First-principles data

We ran r²SCAN ΔSCF on r²SCAN+rVV10 geometries on a Pt atom (bonded to 8 C) of intact adsorbed Pt(MeCp)Me3 on CoSi2(111) (bare, Si-Co-Si termination) (coverage 0.91 per nm²) (remark: not checked against measurements; less sure for a transition metal in a compound) and found that its initial-state part of the Pt 4f7/2 shift (relative to Pt bonded to 8 C in gaseous Pt(MeCp)Me3, after adding the adsorbate-free surface's work function) is 1.99 eV. When O vacancy in amorphous In–Zn–O with a cation ratio In:Zn of 5:1 is calculated with HSE06 (remark: a learned potential made the glass; not checked against measurements; the RPA puts such levels lower in energy; leaves out sites that trap nothing; some of its traps are shallow in r2SCAN, and may ionise in a larger cell), the standard deviation of the ε(+2/0) transition level across defect sites is 0.51 eV, the SD of the (+2/0) CTL over sites, with any downhill hop taken in both charge states is 0.41 eV and the standard deviation over sites of the +2/0 transition level, both charges at one site is 0.44 eV. When HNEtMe adsorbed on Si(100)-(2×1), with one Cl on each dimer atom (coverage 0.85 per nm², intact) is calculated with r²SCAN+rVV10 (remark: not checked against measurements), the E_ad (negative values indicate attraction to the surface) is -0.31 eV. We ran PBEsol on orthorhombic NiSi (nickel monosilicide) (Pnma) (MnP-type structure, axes b < a < c, in shear on (010) along [001], other stresses relaxed) (remark: not well converged with the k-mesh, so an early peak may not be real) and found that its true shear stress at a shear strain of 1.4% is 1.64 GPa, its true shear stress at a shear strain of 3.5% is 4.07 GPa, its true shear stress at a shear strain of 7% is 7.73 GPa, its true shear stress at a shear strain of 8.8% is 9.08 GPa, its true shear stress at a shear strain of 10.5% is 9.80 GPa and its true shear stress at a shear strain of 12.2% is 9.91 GPa. When the reaction [S]* + MoCp2H2 → H* + [S]MoH(C5H5)2* (MoCp2H2 = bis(cyclopentadienyl)dihydridomolybdenum) at a full inhibitor layer of butanethiol (bound by BuSH → C4H9* + S* + ½ H2; 2.7 per nm²) on bare W(110) (1.48 nm² cell) is calculated with rev-vdW-DF2//r²SCAN+rVV10 (remark: not checked against measurements), the ΔE, separated reactants → adsorbed products is 0.29 eV and the reaction energy between isolated reactants and isolated products is 2.97 eV. We ran LC-ωPBE-D3(BJ)/SMD//B3LYP-D4 on the reaction H2O + SiF3(OS(O)2(OH)) → H2SO4 + SiF3(OH) in aqueous solution (undissociated molecules at 1 mol/L in pure water, no explicit solvent) (remark: checked against only a few measurements) and found that its ΔG of reaction (25 °C) is -49.2 kJ mol⁻¹. We ran RPBE//rev-vdW-DF2 on CH2OH adsorbed on the Al/Rh termination of RhAl(110) (remark: the same calculation in rev-vdW-DF2 missed its lab check) and found that its reaction energy to form it from the gases CH4, H2O and H2 is 1.75 eV. We ran LAK on CaZnPb (P63/mmc) (r2SCAN structure) and found that its ρ₀λ product along a (constant mean free path approximation) is 92.2 ×10⁻¹⁶ Ω m², its resistivity–mean free path product for transport along c, constant-λ approximation is 371 ×10⁻¹⁶ Ω m² and its resistivity × mean free path (constant MFP, based on direction-averaged conductivity) is 123 ×10⁻¹⁶ Ω m². We ran HSE06 on r²SCAN geometries on an O atom (bonded to 2 In and 2 Zn; 3.59 Å from the defect) at an O vacancy (charge +2; the missing O was bonded to 2 In and 2 Zn; nearest metals Zn at 2.1 Å, In at 2.4 Å, In at 2.5 Å, Zn at 2.5 Å and In at 3.2 Å) in amorphous In-Ga-Zn oxide (In:Ga:Zn = 3:1:2) (remark: such values missed their lab check; a learned potential made the glass) and found that its oxygen-17 quadrupolar coupling C_Q is 3.54 MHz. We ran RPBE//rev-vdW-DF2 on IrCl2(ads) → IrCl(ads) + Cl(ads) on IrAl(110) with mixed Al/Ir termination (remark: only an estimate, as no saddle converged) and found that its forward activation barrier from the adsorbed reactant is 0.17 eV. We ran r²SCAN+rVV10//rev-vdW-DF2 on adsorbed SiH3N(CH3)2 on Mo(321) (remark: the same calculation in rev-vdW-DF2 missed its lab check; some starts fell apart, so it may be short-lived) and found that its adsorption energy, with more negative values meaning stronger binding is -3.34 eV and its formation energy with CH4(g), NH3(g), SiH4(g) and H2(g) as reference species is -1.48 eV. When one Mo atom on a free-standing 1H-WS2 monolayer with a top-bottom S vacancy pair at the closest possible separation (at the transition state for passing through) is calculated with r²SCAN+rVV10, the energy cost of deforming the sheet is 5.02 eV. We ran r²SCAN+rVV10 with HSE06 band edges on P at an interstitial site in 2H-tungsten(IV) sulfide (P63/mmc) (in the growth that favours it most, with chemical potentials relative to the elements of 0 eV for P) (remark: a lower state may be missing; not checked against measurements) and found that its energy of formation for net charge +1 with the electron chemical potential at the VBM is 3.99 eV, its energy of formation for net charge -1 with the electron chemical potential at the VBM is 3.88 eV and its formation energy for E_F in the middle of the band gap is 3.09 eV. We ran transition-state theory on r²SCAN+rVV10 on the reaction Hf-O + HCl → Hf-Cl + H-O of one molecule with one Hf-O bond in vitreous HfSiO4 (at one 2.16 Å bond picked as typical, with the attacked Hf bonded to 7 O, and the leaving O to 1 Si and 2 Hf at angles of 91° and 137° to the bond) (remark: not checked against measurements; a learned potential made the glass; the search is unsure in glasses with a metal; rough, as the saddle's unstable mode wasn't resolved; the attacked bond doesn't fully break; no tunnelling or back reaction) and found that its base-10 logarithm of the unimolecular rate constant in s⁻¹ for reaction of the pre-reactive complex at 400 °C is 9.2, its common logarithm of the rate per bond in s⁻¹ at sorption equilibrium with 1 bar of gas at 400 °C is 1.6, its base-10 logarithm of the unimolecular rate constant in s⁻¹ for reaction of the pre-reactive complex at 900 °C is 10.4 and its common logarithm of the rate per bond in s⁻¹ at sorption equilibrium with 1 bar of gas at 900 °C is 3.1. When an O atom (bonded to 2 Ga and 1 Zn; 2.97 Å from the defect) at interstitial H (charge -1; as H on metal; nearest metals Zn at 1.7 Å, Ga at 1.7 Å, Ga at 3.1 Å, In at 3.4 Å and In at 3.4 Å) in amorphous-phase InGaZnO4 is calculated with r2SCAN (remark: not checked against measurements; a learned potential made the glass; usually not the lowest form at this charge; includes a lasting rearrangement of the glass; without the cell's charged background, about 0.2 eV higher per unit of positive charge; with the core hole its sign may differ), the initial-state contribution to the O 1s binding energy shift from the average over O atoms in the defect-free film is -0.12 eV and the O 1s BE shift (initial state only, same atom, defective minus pristine) is -0.14 eV. We ran rev-vdW-DF2//r²SCAN+rVV10 on SiH2(NEt2)2 adsorbed on amorphous SiO2 with 4.1 Si-CH3 per nm² (coverage 0.69 per nm², intact) (remark: not checked against measurements; one small patch, and a learned potential made the glass) and found that its E_ad (negative values indicate attraction to the surface) is -0.65 eV. We ran B2GP-PLYP-D3(BJ)//ωB97X-D3(BJ) on the gas-phase dissociative electron attachment e⁻ + AlF3(CO) → AlF2(CO)⁻ (as loosely held pieces) + F (remark: not checked against measurements) and found that its thermochemical threshold E_th(0 K) is 5.20 eV. When an O atom (in C5HF6O2; bonded to C, and to Ga of the surface) of reacted hexafluoroacetylacetone (enol) (split into C5HF6O2 (on Ga and O) and H (on O)) on adsorbate-free β-Ga2O3(010) (coverage 0.73 per nm²) is calculated with HSE06 ΔSCF on r²SCAN+rVV10 geometries (remark: not checked against measurements; the surface is metastable, as it has a lower form; other products may be lower), the core-level O 1s binding-energy shift (relative to O bonded to C in gaseous Hhfac) is -1.51 eV. When Ru(acac)3 adsorbed on Ru(0001), with a quarter layer of O in hcp hollows (2×2) (coverage 0.57 per nm², intact) is calculated with r²SCAN+rVV10 (remark: partly dissociated, with a bond stretched by over 18%), the Q_Bader(adsorbate), net is -0.22 e, the Δφ upon adsorption is -1.45 eV and the modulus of the adsorbate's Hirshfeld-projected spin magnetic moment is 0.00 Bohr magnetons. We ran r2SCAN on rhombohedral AgBiO3 (silver bismuthate) (R-3) and found that its lattice parameter a (hexagonal setting) is 5.682 Å and its cell dimension c referred to hexagonal axes is 15.785 Å. When the reaction O-[C6H11]* + Hf(NMe2)4 → O-Hf(NMe2)3* + [C6H11]NMe2 (Hf(NMe2)4 = tetrakis(dimethylamido)hafnium) at a full inhibitor layer of 3-hexyne (bound by hexyne + H* → C6H11*; 2.5 per nm²) on amorphous HfO2 with 6.7 OH/nm² (1.19 nm² cell) is calculated with HSE06-D3(BJ)//r²SCAN+rVV10 (remark: not checked against measurements; one patch of a glass that a learned potential made), the ΔE, separated reactants → adsorbed products is -0.57 eV. We ran transition-state theory on PBE0-D3(BJ) with Lindemann falloff on the gas-phase reaction Zn(C2H5)(acac) → Zn(C2H5)(CH3) + CH3C(O)CHCO (acac: acetylacetonate) (remark: the same calculation in ωB97M-V missed its lab check on main-group rates; a bond opens before this saddle, over an unknown barrier) and found that its log10(k_max / s⁻¹) at 300 °C in 100 Pa N2, with k_max an upper bound on the rate constant is -8.5. We ran r²SCAN+rVV10 on a (001)-oriented rock-salt SrO/BaO superlattice (1 and 1 cation planes in turn, stress-free, space group P4/mmm) (remark: not checked against measurements; its symmetry isn't settled) and found that its ECN of Ba is 6, its largest deviation of Ba from its ideal lattice site is 0.00 Å and its largest deviation of O from its ideal lattice site is 0.00 Å. When intralayer N interstitial in free-standing monolayer 2H-MoS2 is calculated with r²SCAN+rVV10, the thermodynamically stable charge state with the Fermi level at mid-gap is 0.00 e.